First-principles data

Crystal, Case, Theory, Remark, Result
amorphous In-Ga-Zn oxide (In:Ga:Zn = 1:3:6), "Zn atom (bonded to 4 O; to 3 O without the defect; 2.63 Å from the defect) at interstitial H (charge -1; as a hydroxyl; nearest metals Zn at 2.5 Å, Zn at 2.6 Å, Zn at 2.7 Å, Ga at 2.8 Å and Ga at 2.8 Å)", HSE06 on r²SCAN geometries, "such values missed their lab check; a learned potential made the glass; metals trap two of the electrons, and in HSE06 such forms are almost never as stable as charge +1", quadrupole coupling C_Q of ⁶⁷Zn 28.5 MHz
amorphous indium zinc oxide with an atomic In:Zn ratio of 1:5, "Zn atom (bonded to 5 O; to 4 O without the defect; 2.46 Å from the defect) at an O vacancy holding two H (charge +2; as one H on metal and a hydroxyl; the missing O was bonded to 1 In and 3 Zn; nearest metals Zn at 1.9 Å, Zn at 2.2 Å, In at 2.3 Å, Zn at 2.8 Å and Zn at 3.1 Å)", r²SCAN, such values missed their lab check; a learned potential made the glass, quadrupole coupling C_Q of ⁶⁷Zn 16.0 MHz; field-gradient asymmetry η 0.39
amorphous In-Ga-Zn oxide (In:Ga:Zn = 1:1:2), "Zn atom (bonded to 4 O; 3.31 Å from the defect) at an O vacancy holding one H (charge -1; as H on metal; the missing O was bonded to 1 In, 1 Ga and 2 Zn; nearest metals In at 1.7 Å, In at 2.1 Å, Zn at 2.2 Å, Ga at 2.7 Å and Zn at 3.2 Å)", r²SCAN, "such values missed their lab check; a learned potential made the glass; metals trap two of the electrons, and in HSE06 such forms are almost never as stable as charge +1; includes a lasting rearrangement of the glass", quadrupole coupling C_Q of ⁶⁷Zn 17.6 MHz; field-gradient asymmetry η 0.51
amorphous indium zinc oxide with an atomic In:Zn ratio of 1:3, "Zn atom (bonded to 5 O; to 4 O without the defect; 3.83 Å from the defect) at an O vacancy holding one H (charge -1; as H on metal; the missing O was bonded to 4 Zn; nearest metals Zn at 1.3 Å, Zn at 1.7 Å, Zn at 1.7 Å, Zn at 2.8 Å and In at 3.3 Å)", HSE06 on r²SCAN geometries, "such values missed their lab check; a learned potential made the glass; it may ionize in a larger cell; metals trap two of the electrons, and in HSE06 such forms are almost never as stable as charge +1; includes a lasting rearrangement of the glass", quadrupole coupling C_Q of ⁶⁷Zn -11.1 MHz
amorphous In-Ga-Zn oxide (In:Ga:Zn = 1:1:4), "Zn atom (bonded to 4 O; 3.85 Å from the defect) at an O vacancy holding one H (charge +1; as H on metal; the missing O was bonded to 2 Ga and 1 Zn; nearest metals Zn at 1.9 Å, Ga at 1.9 Å, Ga at 1.9 Å, Ga at 3.2 Å and Ga at 3.4 Å)", r²SCAN, such values missed their lab check; a learned potential made the glass, quadrupole coupling C_Q of ⁶⁷Zn 17.6 MHz; field-gradient asymmetry η 0.37
non-crystalline InGaZnO4 formed by cooling at 270 kelvin per picosecond, "Zn atom (bonded to 4 O and 1 H; to 4 O without the defect; 1.99 Å from the defect) at interstitial H (charge -1; as H on metal; nearest metals In at 1.8 Å, Zn at 2.0 Å, Zn at 2.5 Å, Ga at 3.2 Å and Zn at 3.2 Å)", HSE06 on r²SCAN geometries, such values missed their lab check; a learned potential made the glass; usually not the lowest form at this charge; includes a lasting rearrangement of the glass, quadrupole coupling C_Q of ⁶⁷Zn 27.7 MHz
amorphous indium zinc oxide with an atomic In:Zn ratio of 1:1, "Zn atom (with a share of the trapped electrons; neighbours O at 1.99, 2.01 and 2.05 Å; nearest metal Zn at 2.64 Å; 1.55 Å from the defect) at an O vacancy (charge 0; the missing O was bonded to 1 In and 3 Zn; nearest metals Zn at 1.5 Å, Zn at 1.7 Å, Zn at 1.7 Å, Zn at 2.7 Å and In at 3.0 Å)", HSE06 on r²SCAN geometries, such values missed their lab check; a learned potential made the glass; it may ionize in a larger cell; includes a lasting rearrangement of the glass, quadrupole coupling C_Q of ⁶⁷Zn -4.1 MHz; field-gradient asymmetry η 0.71
a-InGaZnO (In:Ga:Zn = 4:1:1), "Zn atom (bonded to 4 O; 2.44 Å from the defect) at an O vacancy (charge +2; the missing O was bonded to 1 In, 1 Ga and 2 Zn; nearest metals In at 2.3 Å, Zn at 2.4 Å, Zn at 2.5 Å, Ga at 3.1 Å and Zn at 3.2 Å)", LAK on r²SCAN geometries, such values missed their lab check; a learned potential made the glass; includes a lasting rearrangement of the glass, quadrupole coupling C_Q of ⁶⁷Zn -30.1 MHz
a-InGaZnO (In:Ga:Zn = 3:1:2), "Zn atom (bonded to 4 O at 1.95 to 2.04 Å), defect-free, quenched sample 5", LAK on r²SCAN geometries, such values missed their lab check; a learned potential made the glass, quadrupole coupling C_Q of ⁶⁷Zn 13.6 MHz
a-InGaZnO (In:Ga:Zn = 5:1:6), "Zn atom (bonded to 5 O at 1.95 to 2.47 Å), defect-free, quenched sample 1", HSE06 on r²SCAN geometries, "such values missed their lab check; a learned potential made the glass; the sign means little, as η is near 1", quadrupole coupling C_Q of ⁶⁷Zn -16.8 MHz
amorphous indium zinc oxide with an atomic In:Zn ratio of 1:2, "Zn atom (bonded to 5 O at 1.99 to 2.20 Å), defect-free, quenched sample 1", LAK on r²SCAN geometries, such values missed their lab check; a learned potential made the glass, quadrupole coupling C_Q of ⁶⁷Zn 8.2 MHz
amorphous gallium zinc oxide with an atomic Ga:Zn ratio of 1:5, "Zn atom (bonded to 3 O; to 4 O without the defect; 2.14 Å from the defect) at an O vacancy holding two H (charge +2; as one H on metal and a hydroxyl; the missing O was bonded to 4 Zn; nearest metals Zn at 2.1 Å, Zn at 2.2 Å, Zn at 2.3 Å, Zn at 2.8 Å and Zn at 3.7 Å)", HSE06 on r²SCAN geometries, such values missed their lab check; a learned potential made the glass, quadrupole coupling C_Q of ⁶⁷Zn 51.2 MHz
amorphous gallium zinc oxide with an atomic Ga:Zn ratio of 1:2, "Zn atom (bonded to 4 O; 3.74 Å from the defect) at an O vacancy holding one H (charge -1; as H on metal; the missing O was bonded to 1 Ga and 3 Zn; nearest metals Zn at 1.5 Å, Zn at 1.6 Å, Zn at 1.8 Å, Zn at 2.0 Å and Zn at 3.3 Å)", HSE06 on r²SCAN geometries, "such values missed their lab check; a learned potential made the glass; metals trap two of the electrons, and in HSE06 such forms are almost never as stable as charge +1", quadrupole coupling C_Q of ⁶⁷Zn -21.7 MHz
a-InGaZnO (In:Ga:Zn = 2:1:2), "Zn atom (bonded to 4 O; 2.99 Å from the defect) at an O vacancy holding one H (charge -1; as H on metal; the missing O was bonded to 2 In and 2 Zn; nearest metals In at 2.2 Å, In at 2.2 Å, Zn at 2.5 Å, Zn at 2.9 Å and Zn at 3.0 Å)", LAK on r²SCAN geometries, "such values missed their lab check; a learned potential made the glass; it may ionize in a larger cell; metals trap two of the electrons, and in HSE06 such forms are almost never as stable as charge +1; includes a lasting rearrangement of the glass", quadrupole coupling C_Q of ⁶⁷Zn 25.8 MHz
amorphous In-Ga-Zn oxide (In:Ga:Zn = 1:2:1), "Zn atom (bonded to 4 O; 3.80 Å from the defect) at an O vacancy holding two H (charge +2; as one H on metal and a hydroxyl; the missing O was bonded to 1 In, 2 Ga and 1 Zn; nearest metals Ga at 1.7 Å, Ga at 2.2 Å, In at 2.4 Å, Zn at 2.5 Å and Zn at 3.6 Å)", HSE06 on r²SCAN geometries, "such values missed their lab check; a learned potential made the glass; the sign means little, as η is near 1", quadrupole coupling C_Q of ⁶⁷Zn 17.0 MHz
amorphous indium zinc oxide with an atomic In:Zn ratio of 2:1, "Zn atom (bonded to 4 O at 1.96 to 2.10 Å), defect-free, quenched sample 2", HSE06 on r²SCAN geometries, such values missed their lab check; a learned potential made the glass, quadrupole coupling C_Q of ⁶⁷Zn 29.0 MHz